{"formula": "orthorhombic CsPbBr3", "sg": "Pnma", "case": "(010) surface, 7.0 Å film", "xc": "PBE", "surface energy [J/m²]": 0.15}
{"formula": "TiPS₃", "sg": "R3̄", "case": "ultrathin sheet, 3-layer slab", "xc": "PBE+D3(BJ)", "cleavage energy [J/m²]": 0.44}